Simulation summary

hydroxyl-covered monoclinic HfO2(-111) with OH densities of 2.3 nm⁻² (terminal) and 2.3 nm⁻² (bridging), Si atom (bonded to 2 C and Cl, and to O of the surface) of intact adsorbed SiMe2Cl2, coverage 0.76 per nm² / r2SCAN ΔSCF on r2SCAN+rVV10 geometries (remark: not checked against measurements; partly dissociated, with a bond stretched by over 18%; at best metastable, as a reacted form is lower) / core-level Si 2p3/2 binding-energy shift (relative to Si bonded to 2 C and 2 Cl in gaseous SiMe2Cl2) -0.88 eV / initial-state part of the Si 2p3/2 shift (relative to Si bonded to 2 C and 2 Cl in gaseous SiMe2Cl2) 0.22 eV / final-state (screening) part of the Si 2p3/2 shift (relative to Si bonded to 2 C and 2 Cl in gaseous SiMe2Cl2) -1.10 eV
amorphous In-Ga-Zn oxide (In:Ga:Zn = 4:1:1), O atom (bonded to 3 In; 3.16 Å from the defect) at an O vacancy (charge +2; the missing O was bonded to 4 In; nearest metals In at 2.2 Å, In at 2.4 Å, In at 2.5 Å, In at 2.7 Å and In at 3.6 Å) / r2SCAN (remark: such values missed their lab check; a learned potential made the glass) / C_Q (e²qQ/h) of ¹⁷O 5.77 MHz / asymmetry η_Q of the quadrupole coupling tensor 0.48
aqueous conversion of [Fe(C2HO4)(H2O)4]⁺ (octahedral, quintet, ligand bound by 2 carboxyl O, protonated at carboxyl O) to [Fe(C2HO4)(H2O)5]⁺ (octahedral, quintet, ligand bound by 1 carboxyl O, protonated at carboxyl O), balanced by liquid water; ligand, in any protonation state: oxalate / PBE0-D3(BJ)/SMD//B3LYP-D4 with no outer waters (remark: not checked against measurements) / ΔG° at 25 °C 14.5 kJ mol⁻¹
O2_ads → 2 O_ads on Ir(111) (preadsorbed acac, 3.1 nm⁻²), 1.61 nm² cell, acac: acetylacetonate / rev-vdW-DF2 (remark: this method missed its lab check on clean surfaces' barriers; the layer has a lower arrangement that the search missed; counts from the reactant's rearranged layer; the search may have missed a lower arrangement of the layer; any barrier to entering the layer is left out) / apparent activation barrier, referenced to the gas-phase reactant -1.42 eV
elementary step CH3CH2I* → CH2CH2I* + H* on PF3-covered Ru(0001) with 2.9 preadsorbed PF3 per nm², 1.02 nm² cell / rev-vdW-DF2 (remark: this method missed its lab check on clean surfaces' barriers; any barrier to entering the layer is left out) / apparent activation barrier, referenced to the gas-phase reactant -0.66 eV
bare Si0.5Ge0.5(100), with buckled dimers (p(2×2)), C atom (bonded to O, and to Si of the surface) of intact adsorbed CO, coverage 0.82 per nm² / r2SCAN ΔSCF on r2SCAN+rVV10 geometries (remark: not checked against measurements; one random arrangement of the alloy) / initial-state term of ΔE_B(C 1s) relative to C attached to O in CO gas 1.48 eV
H-terminated Ge(100)-(2×1) (one H per dimer atom), etch step (*Ge)2(*GeH)Ge• + CH3Cl(g) → (*Ge)2(*GeH)GeCl + CH3(g) (the dangling bond taking Cl from CH3Cl), 1.28 nm² cell / HSE06-D3(BJ)//r2SCAN+rVV10 with a CCSD(T) cluster correction (remark: this method missed its lab check on barriers; semilocal DFT tends to lower or remove radicals' barriers) / E_a (from the adsorbed state) 0.78 eV / ΔE_TS vs. isolated reactants 0.51 eV / backward activation energy E_a,b (adsorbed products as reference) 0.63 eV / effective barrier (largest energy rise from an earlier to a later state along the pathway, including desorption) 0.78 eV
cubic platinum (Pt) (Fm-3m, no. 225), cobalt impurity atom on the (111) facet, unreconstructed, with the B step (close-packed, with a triangular microfacet), on the vicinal (332) surface with terraces 12.8 Å wide, one Co per 8.3 Å of step, with Co attached to the step as an adatom / LDA on rescaled PBEsol geometries / Co magnetic moment 2.0 μB
InGaAs2, primary knock-on arsenic atom, CuAu-ordered zinc blende structure, bonded to 2 Ga and 2 In, 144-atom cell at 0 K, kicked along [1 -0.03 0.14], 47° from pointing at a bonded neighbour, on a line that passes 1.8 Å from the Ga atom 4.5 Å ahead, one trajectory after a recoil of 11.9 eV / r2SCAN molecular dynamics / potential energy relative to the perfect crystal at 678.45 fs 8.19 eV
dimer-reconstructed diamond(100)-(2×1) capped with one H per dimer atom, etch step (*C)2(*CH)CH + CH3(g) → (*C)2(*CH)C• + CH4(g) (CH3• taking H), 1.01 nm² cell / rev-vdW-DF2//r2SCAN+rVV10 (remark: not checked against measurements) / adsorption energy of the pre-reaction complex (negative if exothermic) -0.12 eV / relative energy of the separated products (separated reactants = 0) -0.14 eV / adsorbed product complex energy with respect to the isolated reactants -0.28 eV / E_des of the gaseous product 0.14 eV
amorphous SiO2 slab with an areal density of 4.1 OH per nm², etch step (*O)3Si(OH) + HF(g) + HF(g) → (*O)2SiF(OH) + *OH + HF(g) (HF breaking the Si-O back bond, with a second HF as the proton's relay), at a site where one Si atom starts bonded to O at 1.60, O at 1.63, O at 1.64, O at 1.64 Å, 1.45 nm² cell / ωB97M-V//r2SCAN+rVV10 with a CCSD(T) cluster correction (remark: not checked against measurements; one patch of a glass that a learned potential made; one site of one small amorphous model; the surface is metastable, as it has a lower form) / initial-state coadsorption energy E_coads for both molecules (negative values indicate binding) -1.12 eV
three-Ga-backed N dangling-bond trap near the Al2SiO5-on-GaN(0001) interface, 1.1 Å into the GaN from interface 2, the N face, (000-1), of GaN against Al2SiO5, total charge +1, reaction: among the atoms of N-H + H on an anion, a step that breaks N-H and O-H and forms N-H and O-H / HSE06 (remark: one path at one site in one model; a more direct path may be much lower; more than one step, with one saddle converged; the reactants have a lower arrangement; not checked against measurements) / E_a (forward) 1.79 eV
wurtzite AlN alloyed with Be and Ge at 4.17% and 4.17% of the cation sites, respectively, stress-free, one quasi-random Al44Be2Ge2N48 cell / HSE06 on r2SCAN+rVV10 geometries (remark: this method missed its lab check) / theoretical band gap (counting any defect levels) 5.27 eV
otherwise H-covered 3C-SiC(001)-2×1, reaction N2(g) → N2* (addition to dangling bonds; one N atom bonds to each site) at the two atoms of one dimer (bare Si and bare Si), 1.52 nm² cell / r2SCAN+rVV10 (remark: this method missed its lab check on barriers; no saddle was found) / E_a from the adsorbed state 0.67 eV / overall energy barrier (largest rise from any state to a later one) 0.67 eV
polar orthorhombic Hf0.5Zr0.5O2 (Pca2₁) with N on 3.12% of anion sites, charge-compensated by vacancies on 1.56% of O sites, (001) film at -2% biaxial strain, one quasi-random Hf16Zr16O61N2 cell / r2SCAN+rVV10 / effective coordination of N atoms 3.9 / d_mean(N), bond length 2.116 angstrom
the reaction CH3N(C)CHCO* → CH3N(C)CH* + CO* on Co(0001) / RPBE//rev-vdW-DF2 / intrinsic activation energy of the surface step, from the adsorbed reactant 0.71 eV